[rev-vdW-DF2] trigonal HfZr2S2Se4 (P3m1, #156): bulk modulus = 35 GPa
[DFT (PBEsol)] tetragonal Hf2Ni2GaBi (P-4m2, #115): bulk modulus = 136 GPa
[MACE-MPA-0 (machine-learned potential)] orthorhombic CuSbTe3 (Cmc21, #36): bulk modulus = 37 GPa
[PET-OMAD-S (machine-learned potential)] rhombohedral Mg3Y4Sn (R-3m, #166): bulk modulus = 46 GPa
[SevenNet-l3i5 (machine-learned potential)] tetragonal Hf6ZrTiN2 (P4/mmm, #123): bulk modulus = 123 GPa
[DFT (r2SCAN)] cubic Ti3GeO (Pm-3m, #221): bulk modulus = 156 GPa
[r2SCAN+rVV10] trigonal TiPtS2Se2 (P-3m1, #164), with the lattice vectors of TiSnS2Se2: bulk modulus = 21 GPa
[PET-OMat-S (machine-learned potential)] cubic Mo2AuSe4 (Fd-3m, #227), with the lattice vectors of Cr2AuSe4: bulk modulus = 77 GPa
[DFT (r2SCAN)] trigonal Ti2C (dititanium carbide) (P-3m1, #164): bulk modulus = 144 GPa
[DFT (PBEsol)] TiZnGa (P63/mmc): bulk modulus = 125 GPa
[PET-OMat-S (machine-learned potential)] Zr5GaSn2 (I4/mcm): bulk modulus = 106 GPa
[PET-OMat-S (machine-learned potential)] tetragonal Pt5Ni4Cu (P4/mmm, #123): bulk modulus = 206 GPa
[PET-OMat-S (machine-learned potential)] rhombohedral LaPdCuGa (R3m, #160): bulk modulus = 74 GPa
[DFT (r2SCAN)] tetragonal Sc5Sb4Te (I4/m, #87): bulk modulus = 70 GPa
[PET-OMat-S (machine-learned potential)] tetragonal Mn8Sn (I4/mmm, #139): bulk modulus = 198 GPa
[PET-MAD-S 1.6 (machine-learned potential)] tetragonal SnCd4SeTe4 (I4/mmm, #139): bulk modulus = 50 GPa
[DFT (PBEsol)] Heusler VNi2Al: bulk modulus = 199 GPa
[PET-OMat-S (machine-learned potential)] tetragonal ScRuZn5 (P4/mmm, #123), with the lattice vectors of ScRuAl5: bulk modulus = 79 GPa
[MACE-MPA-0 (machine-learned potential)] Mn3Ag5 (P2/m): bulk modulus = 88 GPa
[DFT (PBEsol)] CaPb2Te3 (Immm): bulk modulus = 44 GPa
[hybrid DFT (HSE06)] orthorhombic CrOs3 (Pmmn, #59): bulk modulus = 413 GPa
[r2SCAN+D3(BJ)] InSbSe2Te (P3m1): bulk modulus = 35 GPa
[PET-OMat-S (machine-learned potential)] LaY4 (Cmmm): bulk modulus = 31 GPa
[rev-vdW-DF2] cubic Li2CaGe (Fm-3m, #225): bulk modulus = 39 GPa